Simulation summary

Formula; Space group; System; Method; Remark; Result
atomic N adsorbate on Ge(111) capped with one H per top Ge atom; -; coverage 0.80 per nm²; HSE06-D3//r2SCAN+rVV10; "not checked against measurements; at best metastable, as a reacted form is lower in r2SCAN+rVV10; a bond of the surface opens"; "Ead (negative values indicate attraction to the surface) -2.45 eV; adsorption energy relative to ½ N2 2.45 eV"
mono-H-terminated diamond(100)-(2×1) with one H per dimer atom; -; etch step (*C)2(*CH)CH + HCl(g) → (*C)2(*CH)CCl + H2(g) (HCl replacing H), 1.01 nm² cell; HSE06-D3(BJ)//r2SCAN+rVV10; its k-points omit Γ, so the gap may be too wide; "theoretical gap between the highest occupied and lowest unoccupied levels of the thin slab before reaction, including surface states 4.62 eV; energy of the highest occupied state of the initial slab, referenced to vacuum -5.11 eV; lowest unoccupied orbital energy of the initial slab on the absolute vacuum scale -0.49 eV; theoretical gap between the highest occupied and lowest unoccupied levels of the thin slab at the TS, including surface states 1.58 eV; theoretical electronic band gap of the thin slab model at the end of the step, including surface states, with any evolved gas removed 4.62 eV; slab HOMO energy vs. vacuum after reaction, with any gas-phase product removed -5.54 eV"
sp²-bonded amorphous BN with a single Rh interstitial; -; mean over cells' lowest sites; PBEsol on r2SCAN geometries; "not checked against measurements; the glass is a bond-switching model; the guest binds to a flaw of the glass in some cells; inside a band"; (2+/1+) CTL above the VBM -0.68 eV
sulfur-doped 2H-MoTe2 (P63/mmc) at a doping level of 2.6×10²⁰ atoms/cm³ (1% Te-site substitution); -; bulk layered crystal, periodic array of neutral dopants, at the undoped r2SCAN+rVV10 lattice, site symmetry 3m; r2SCAN+rVV10; not checked against measurements; "mean radius R1 of the first coordination shell of S 2.418 Å; displacement Δr of S relative to the host lattice site 0.40 Å; average first-shell distance around the replaced atom in the undoped lattice 2.722 Å"
Mo diffusion along the coincidence interface of Rh(111) with N-terminated TiN(111); -; matched at 16:13 surface cells, rotated by 13.9°, TiN strained by -0.4% and -0.4%; PBEsol; "the same calculation in r2SCAN missed its lab check; an idealized interface"; energy of the segregated solute minus that at its most stable site in bulk Rh -0.72 eV
amorphous In-Ga-Zn-O (In:Ga:Zn = 1:3:6); -; "Zn atom (bonded to 4 O; 2.94 Å from the defect) at interstitial H (charge +1; as a hydroxyl; nearest metals Zn at 2.4 Å, Zn at 2.4 Å, Zn at 2.5 Å, In at 2.8 Å and Ga at 2.8 Å)"; LAK on r2SCAN geometries; "such values missed their lab check; a learned potential made the glass; includes a lasting rearrangement of the glass; the sign means little, as η is near 1"; C_Q (e²qQ/h) of ⁶⁷Zn -14.4 MHz
amorphous InGaZnO4 quenched at 270 K/ps; -; "O atom (neighbours Ga at 1.92 Å (which has 4 O), Zn at 2.16 Å (4 O), In at 2.16 Å (6 O), In at 2.23 Å (5 O); 1.53 Å from the defect) at an O vacancy (charge +2; the missing O was bonded to 1 In and 2 Ga; nearest metals Ga at 2.0 Å, In at 2.1 Å, In at 2.8 Å, Ga at 3.0 Å and Ga at 3.1 Å)"; HSE06 ΔSCF on r2SCAN geometries; "not checked against measurements; a learned potential made the glass; without the cell's charged background, about 0.2 eV higher per unit of positive charge"; XPS chemical shift ΔEb of the O 1s level relative to its mean in the defect-free film 1.20 eV
Co in place of Si at the coincidence-lattice heterointerface of C54 TiSi2(001) and a graphene bilayer; -; most stable site, one solute atom per 0.59 nm², matched at 1:4 surface cells, rotated by 0.1°, graphene strained by -2.8% and -3.4%, with a the shortest axis and c the longest; r2SCAN+rVV10; an idealized interface, with no sites tried inside the graphene; "closest Co-Si separation at the solute atom 2.22 Å; closest Co-Ti separation at the solute atom 2.76 Å; Bader charge of solute Co -0.69 e; atomic magnetic moment of the Co solute, Hirshfeld partitioning 0.00 μ_B; Voronoi volume of the Co solute 14.2 Å³"
Rh-doped Mo(111) (one substitutional dopant, site 0.7 Å below the surface); -; -; rev-vdW-DF2; -; "height of Rh relative to the top atomic plane of the clean surface -0.94 Å; deviation of the rhodium atom from the regular lattice position 0.21 Å; nearest-neighbor Rh–Mo distance 2.52 Å; Rh Bader charge -0.94 e; largest shift in a host atom's position 0.11 Å"
H elimination from adsorbed SiH3N(CH3)2 to adsorbed SiH2N(CH3)2 on Si-terminated RhSi(011) (MnP-type, lattice axes b < a < c) carrying 10.1 F/nm²; -; 1.58 nm² cell; harmonic transition-state theory on optB88-vdW//rev-vdW-DF2; "the same calculation in rev-vdW-DF2 missed its lab check on clean surfaces' barriers; the layer has a lower arrangement that the search missed; the surface itself rearranges; counts from the reactant's rearranged layer; may include a further rebuilding of the surface; any barrier to entering the layer is left out; may be too fast, as any rise to the separated fragments isn't counted"; common logarithm of the reaction probability per surface collision from the gas phase at 300 °C, layer blocking not included 0.0
α-cristobalite SiO2(101) with 4.9 Q³ silanols/nm²; -; "O atom (in ClCrO2; bonded to Cr; accepting an H bond from O; one of 2 alike) of the adsorbed product of the step O-H* + CrO2Cl2 → O-CrO2Cl* + HCl, coverage 0.61 per nm²"; PBEsol ΔSCF on r2SCAN+rVV10 geometries; "not checked against measurements; the product may have lower forms; less sure, as electrons probably drifted into a level that the hole pulls down"; chemical shift ΔEb of the oxygen 1s binding energy relative to oxygen bonded to chromium in CrO2Cl2 vapour -0.94 eV
tetragonal HfSiO4; I41/amd, #141; vanadium dopant on a hafnium site, charge -2, spin 3/2, about C2v symmetry, nucleus: V with 6 O at 2.12 to 2.22 Å, part of the defect and with the most spin; HSE06; not checked against measurements; "vanadium-51 quadrupolar coupling CQ 2.67 MHz; asymmetry parameter η 0.26"
clean GaAs(111)A-2×2; -; "reaction Al(CH3)3(g) → Al(CH3)2* + CH3* (dissociative adsorption; Al(CH3)2 goes to the As atom and CH3 to the Ga atom) at two bonded surface atoms (bare Ga and bare As), 1.66 nm² cell"; ωB97M-V//r2SCAN+rVV10; r2SCAN+rVV10 missed its lab check on barriers; "activation energy with respect to the adsorbed reactant 0.07 eV; ETS relative to separated reactants -0.79 eV; reverse activation energy 0.55 eV; overall activation energy, largest rise from any state to a later one 0.07 eV"
layered hexagonal GaN co-doped with 16.7 cat% Sr and 16.7 cat% Sn, held flat; -; stress-free, one quasi-random Ga32Sr8Sn8N48 cell; r2SCAN+rVV10; -; "ECN(Ga) 3.6; average length of bonds to Ga 1.964 Å; ECN(Sr) 4.7; average length of bonds to Sr 2.430 Å; ECN(Sn) 4.4; average length of bonds to Sn 2.116 Å"
silicon-rich hydrogenated amorphous silicon nitride (SiN:H) with 13% H (modelled as Si52N56H16); -; reaction Si-Si + H2 → Si-H + H-Si of one molecule with one Si-Si bond, at one 2.37 Å bond picked as typical, with the attacked Si bonded to 1 H, 2 N and 1 Si, and the leaving Si to 2 N and 2 Si at angles of 105°, 115° and 124° to the bond, with the molecule beside it, before it reacts; r2SCAN+rVV10; the glass is a bond-switching model; "d(Si_attacked–Si_leaving) 2.40 Å; separation between the Si under attack and the incoming molecule's attacking H 2.33 Å; H(attacking)–H(transferred) distance 0.76 Å; d(Si_leaving–H_transferred) 2.25 Å"
reaction Ta((CH3)3CN)(N(CH3)2)3(NH2)* → Ta((CH3)3CN)(N(CH3)2)3* + NH2* on N-terminated ε-TaN(10-11); -; -; r2SCAN+rVV10//rev-vdW-DF2; this method puts whole depositions too far uphill; reaction energy E_rxn, non-interacting separate adsorbates -1.15 eV
interstitial In in amorphous Ta50C25N25; -; relaxed from the largest voids, mean over sites; r2SCAN; a learned potential made the glass; "In Bader charge at the local minimum 0.27 e; Bader volume of In at rest 17.2 Å³; μ(In) at the equilibrium site 0 μ_B; nearest-neighbour distance from In at its equilibrium position 2.22 Å"
oxygen-vacancy complex with 2 fluorine atoms near the interface of Al2O3-capped 4H-SiC(0001); -; 0.8 Å into the amorphous Al2O3 from interface 1, the Si face, (0001), of 4H-SiC against Al2O3; HSE06; "one site in one model; a lower structure may be missing; includes a wider rearrangement of the stack; not checked against measurements"; binding energy (positive if bound) relative to 2 free F atoms (Fermi level at the VBM of 4H-SiC) 8.49 eV
amorphous gallium zinc oxide (1:5 Ga:Zn) with one O replaced by F; -; at an O site originally bonded to Ga at 1.84 Å, Zn at 1.96 Å, Zn at 2.06 Å, Zn at 2.15 Å; r2SCAN; "a learned potential made the glass; not checked against measurements; one site in one model"; Fermi level, counted upwards from the conduction band minimum, at which the ion takes two electrons and parts into a neutral O vacancy and a distant ion (charge +1) 0.24 eV
amorphous SiO2 with an amorphous Hf0.5Zr0.5O2 overlayer; -; "Zr atom (bonded to 6 O at 2.05 to 2.38 Å; 2.1 Å from the defect's centre; 4.9 Å into the amorphous Hf0.5Zr0.5O2 from the other interface) at an O vacancy (charge -2; 5.6 Å into the amorphous Hf0.5Zr0.5O2 from the interface) in a stack"; PBEsol ΔSCF on HSE06 geometries; "atoms' shifts narrowly missed their lab check; one small model of the interface; includes a wider rearrangement of the stack"; "Zr 3d chemical shift relative to the same atom in the absence of the defect -1.68 eV; initial-state component of the Zr 3d CLS vs. the same atom in the defect-free cell -0.91 eV; final-state term of ΔEB(Zr 3d) relative to the same atom in the defect-free model -0.77 eV"
H at an interstitial site in amorphous In-Al oxide (In:Al = 2:1 at. ratio); -; charge -1, as a hydroxyl whose O is bonded to Al at 1.80 Å, In at 2.20 Å, with the next O 1.54 Å from H; r2SCAN; "a learned potential made the glass; this method's wavenumbers just missed their lab check"; "harmonic O–H stretch wavenumber 2889 1/cm; O-H bond length 1.003 Å; Bader charge on H 0.62 e"
parallel bilayer of CdI2-type ZnI2 in AbC BcA stacking; -; sites lettered from the bottom, anions in capitals; HSE06 on r2SCAN+rVV10 geometries; not checked against measurements; "E_VBM − E_vac(top) at 0.22 of the way from Γ to M -6.657 eV; layer-projected weight of the valence band maximum (VBM) on layer 1 from the bottom 50 %; layer-projected weight of the valence band maximum (VBM) on layer 2 from the bottom 50 %; E_CBM at M w.r.t. the vacuum above the top surface -3.879 eV; layer 1 contribution to the CBM (layers counted from the bottom) 50 %; layer 2 contribution to the CBM (layers counted from the bottom) 50 %"
amorphous In-Ga-Zn oxide (In:Ga:Zn = 2:1:3); -; "O atom (neighbours Zn at 1.94 Å (which has 4 O), Zn at 1.97 Å (4 O), In at 2.08 Å (5 O), Zn at 2.47 Å (5 O); 3.86 Å from the defect) at an O vacancy (charge +2; the missing O was bonded to 1 In and 3 Zn; nearest metals Zn at 1.9 Å, Zn at 2.1 Å, In at 2.5 Å, Zn at 2.6 Å and Zn at 3.1 Å)"; HSE06 ΔSCF on r2SCAN geometries; "not checked against measurements; a learned potential made the glass; without the cell's charged background, about 0.2 eV higher per unit of positive charge"; XPS chemical shift ΔEb of the O 1s level relative to its mean in the defect-free film -0.60 eV
the reactant complex of the gas-phase oxidative addition Ru(Me-amd)2(CO) + SiH2Cl2 → RuH(Me-amd)2(SiHCl2)(CO); -; "singlet; Me-amd: N,N'-dimethylacetamidinate"; PBE0-D3(BJ)//ωB97X-D3(BJ); not checked against measurements; 298 K enthalpy referenced to the isolated reactants -81.0 kJ mol⁻¹